Calculated properties

| crystal | symmetry | case | functional | remark | result |
|---|---|---|---|---|---|
| reaction Ru(EtCp)2* → Ru(cyclo[C(CHCH3)CHCHCHCH])(EtCp)* + H* on Ru(0001) precovered with 5.0 O per nm² | - | 1.59 nm² surface supercell | harmonic transition-state theory on RPBE//rev-vdW-DF2 | the barrier may be too high, as the path starts above the reactants' lowest state; may be too fast, as any rise to the separated fragments isn't counted; the reactant is unbound in this method, so this means little | log10(k_1/s⁻¹), forward step, T = 200 °C 4.3; log10(k_1/s⁻¹), forward step, T = 300 °C 5.8; log10(k_1/s⁻¹), forward step, T = 400 °C 6.9 |
| amorphous HfO2 surface with an OH density of 6.7 nm⁻² | - | reaction O-H* + HfCp(NMe2)3 → O-Hf(C5H5)(NMe2)2* + HNMe2 (HfCp(NMe2)3 = (cyclopentadienyl)tris(dimethylamido)hafnium) at a full inhibitor layer of pyrrole (bound by pyrrole + OH* → C4H4N* + H2O; 3.3 per nm²), surface cell area 1.19 nm², p = 10 Pa | transition-state theory on HSE06-D3(BJ)//r²SCAN+rVV10 | not checked against measurements; a surface atom is drawn up, over an unknown barrier; one patch of a glass that a learned potential made; other bonds change too; with estimated vibrations | log10 of the net turnover frequency in s⁻¹ at 150 °C, neglecting competing reactions -14.3; log10 of the net turnover frequency in s⁻¹ at 250 °C, neglecting competing reactions -12.9; log10 of the net turnover frequency in s⁻¹ at 350 °C, neglecting competing reactions -12.0 |
| alpha-gallium mononitride | - | Fe at an interstitial site, in the lowest-lying minimum on its diffusion path | GGA-PBEsol | not checked against measurements | charge-state +2 relaxation volume, Fermi level pinned to the valence band edge 14.7 Å^3; relaxation volume ΔV_rel of the +2 charge state, Fermi energy at the conduction band edge 25.9 Å^3 |
| gas-phase dissociation GaH2(SiMe3)⁻ → GaH2 + SiMe3⁻ | - | - | ωB97M-V//ωB97X-D3(BJ) | not checked against measurements | dissociation energy D_0 2.57 eV |
| low-cristobalite SiO2(101) with 4.9 single silanol groups per square nanometre | - | reaction O-MoCl4* + Si2H6 → O-MoHCl3* + SiH2(SiH3)Cl (ligand swap with a co-reactant; following O-H* + MoCl5 → O-MoCl4* + HCl; the grafted Mo is bonded to one O of the surface), surface cell area 1.63 nm² | transition-state theory on r²SCAN+rVV10 | not checked against measurements | log10 of the rate in s⁻¹ per unoccupied site for gas-phase reactant at 1 Torr crossing the barrier at 100 °C -4.1; log10 of the rate in s⁻¹ per unoccupied site for gas-phase reactant at 1 Torr crossing the barrier at 200 °C -2.9; log10 of the rate in s⁻¹ per unoccupied site for gas-phase reactant at 1 Torr crossing the barrier at 300 °C -2.2; log10 of the rate in s⁻¹ per unoccupied site for gas-phase reactant at 1 Torr crossing the barrier at 400 °C -1.6; log10 of the surface reaction rate constant in s⁻¹, starting from the adsorbed state, at 100 °C 2.5; log10 of the surface reaction rate constant in s⁻¹, starting from the adsorbed state, at 200 °C 4.3 |
| Cu2O | Pn-3m | N on O's site, charge -1, atom: O with 4 Cu at 1.83 to 1.87 Å, 3.7 Å from the defect | HSE06 ΔSCF on r²SCAN geometries | such values missed their lab check | O 1s core-electron binding energy shift (ΔCEBE) relative to the pristine lattice -0.59 eV |
| amorphous Al2O3 surface with an OH density of 7.2 nm⁻² | - | reaction O-H* + Ru(EtCp)2 → O-Ru(EtCp)* + EtCpH (Ru(EtCp)2 = bis(ethylcyclopentadienyl)ruthenium) at a full inhibitor layer of bis(dimethylamino)dimethylsilane (bound by SiMe2(NMe2)2 + H* → SiC4H12N* + C2H7N; 1.8 per nm²), surface cell area 1.11 nm², p = 10 Pa | transition-state theory on rev-vdW-DF2//r²SCAN+rVV10 | not checked against measurements; one patch of a glass that a learned potential made; the slab has a lower form; with estimated vibrations | Arrhenius activation energy referenced to the adsorbed state at 250 °C 3.39 eV; log10 of the rate constant from the adsorbed state in s⁻¹ at 250 °C -20.8; base-10 logarithm of the reverse rate coefficient in s⁻¹ at 250 °C 10.1; log10 of the reactive uptake coefficient at 250 °C -33.8 |
| gas-phase ion-pair formation e⁻ + TiCp(NH2) → TiCp⁺ + NH2⁻ + e⁻ | - | - | ωB97M-V//ωB97X-D3(BJ) | not checked against measurements | thermodynamic threshold energy at 0 K 9.02 eV |
| BaCuAs | P63/mmc | r2SCAN structure | r²SCAN | without dispersion, so weakly bound layers or chains may lie too far apart; its Fermi surface is small, so slight doping could change this greatly; it has a gap, or nearly one, in some functional, so may be no metal | areal ballistic conductance for transport normal to the (0001) plane 0.0202 ×10¹⁵ S/m²; areal ballistic conductance for transport normal to the (10-10) plane 0.0326 ×10¹⁵ S/m²; areal ballistic conductance for transport normal to the (11-20) plane 0.0326 ×10¹⁵ S/m²; areal ballistic conductance for transport normal to the (10-11) plane 0.0314 ×10¹⁵ S/m² |
| perovskite SrTiO3 with 1 Ga for Ti and 1 F for O in 4 formula units | - | lowest arrangement found, stress-free, space group Pm, pseudocubic axes a ≤ b ≤ c | r²SCAN+rVV10 | not checked against measurements; the cell is polar, so this may be a frozen ferroelectric's response; omits the quantum motion that keeps real SrTiO3 non-polar; includes local shifts around the defects | ionic polarisation (point-charge model, formal valences) 9.4 μC/cm2 |
| C at the Rh(111)/Ti(0001) coincidence interface | - | areal solute density 1/1.00 nm⁻², commensurate 16:13 surface cells, θ = 13.9°, ε(Ti) = 1.6%, 1.6% | RPBE | the same calculation in r2SCAN missed its lab check; an idealized interface, with no sites tried inside the Ti; a lower structure may exist; the conductor would break within itself first | solute-induced change in the work of separation per solute atom in the Rice-Wang model, solute on the Ti side after fracture (negative = embrittling) -0.98 eV |
| non-crystalline Ga-Zn oxide of metal composition Ga:Zn = 5:1 | - | Ga atom (neighbours O at 1.81, 1.84 and 1.85 Å; H at 1.59 Å; nearest metal Ga at 3.06 Å; 1.59 Å from the defect) at an O vacancy holding one H (charge 0; as H on metal; the missing O was bonded to 3 Ga and 1 Zn; nearest metals Ga at 1.6 Å, Ga at 1.9 Å, Ga at 2.3 Å, Zn at 2.7 Å and Ga at 3.4 Å) | r²SCAN | not checked against measurements; a learned potential made the glass; this method's Ga and In couplings were 30 to 70% too small in two measured radicals; the isotropic part lacks core polarization; this form is never the stable one in HSE06 | isotropic ⁶⁹Ga hyperfine interaction A_iso 493 MHz; smallest-magnitude principal value of the ⁶⁹Ga hyperfine tensor 470 MHz; principal ⁶⁹Ga HFCC (middle in magnitude) 471 MHz; largest-magnitude principal value of the ⁶⁹Ga hyperfine tensor 537 MHz |